Computed values

crystal  space group  case  method  remark  result
Si  -  pair made of a substitutional P impurity and Ni in an interstitial position  HSE06 hybrid DFT  shallow levels aren't counted  highest stable charge 1 e; lowest stable charge 0 e
rutile TiO₂  P4₂/mnm  pair made of a F atom occupying an O lattice site and a Nb atom occupying a Ti lattice site  HSE06 hybrid DFT  sensitive to the host's soft mode; shallow levels aren't counted  highest stable charge 2 e; lowest stable charge 0 e
alpha-quartz GeO₂  P3₁21  pair made of a N atom occupying an O lattice site and a vacant O site  HSE06 hybrid DFT  N_O–v_O(+2) has rearranged away from the named sites; a lower state of N_O–v_O(+2) may be missing; shallow levels aren't counted  highest stable charge 2 e
ferroelectric orthorhombic HfO₂  -  pair made of an Y atom occupying a Hf lattice site and an Y atom occupying a Hf lattice site  HSE06 hybrid DFT  the host may rearrange around Y_Hf–Y_Hf(+2); shallow levels aren't counted  highest stable charge 2 e
zinc-blende CdTe  F-43m  Na on Cd's site next to Na on Cd's site  HSE06 hybrid DFT  a lower state of Na_Cd–Na_Cd(0) may be missing; shallow levels aren't counted  highest stable charge 0 e
AlAs  -  pair made of a Be atom occupying an Al lattice site and a C atom occupying an As lattice site  HSE06 hybrid DFT  Be_Al–C_As(0) may not be converged; shallow levels aren't counted  highest stable charge 0 e
AlN  -  pair made of a B atom occupying an Al lattice site and a Sc atom occupying an Al lattice site  HSE06 hybrid DFT  shallow levels aren't counted  highest stable charge 1 e; lowest stable charge -1 e
hafnon (HfSiO₄)  -  pair made of a vacant Hf site and H in an interstitial position  HSE06 hybrid DFT  the host may rearrange around v_Hf–H_i(+2); shallow levels aren't counted  highest stable charge 2 e